According to DFT (LDA), SiO₂ (110) (C222₁, #20) (13.1 Å thick film) has an electron affinity of 5.12 eV. Experiment gives SiO2 (amorphous) an electron affinity of 0.9 eV (298 K). According to DFT-PBEsol, a freestanding sheet of LuYCl₆ has an electron affinity of 3.20 eV. At the DFT-PBE level, dhcp Co (0001) (4.0 Å thick film) (remark: doubtful: it includes the strain energy of another functional's geometry) shows a surface energy of 2.06 J/m². Experimentally, Co (phase not stated) has a mean surface energy of 2.282 J/m² (high temperature, printed temperature unit doubtful). According to r2SCAN+D3(BJ)-ATM, ordered YGaAl₀.₅In₀.₅N₃ (P1, #1) has a mean electron mass of 0.37 electron masses. At the HSE06@PBE level, AlN (F-43m) shows a calculated band gap of 4.59 eV. As measured, it has a band gap of 5.34 eV (zincblende). At the DFT-PBEsol level, ZnSiSb2 (R3m) shows a lowest optical phonon at the zone centre (negative if imaginary) of 42.50 cm⁻¹. According to rev-vdW-DF2, HgAc₄LiGe₂ (R3̄m, #166) has a density of states within about 0.4 eV of the Fermi level of 0.889 states/eV per atom. According to DFT-PBEsol, a neutral V_Al center in Al₂PtLi (Fm3̄m, #225) (32-atom supercell, referenced to the pure elements) (remark: doubtful) has a defect formation energy of 1.76 eV.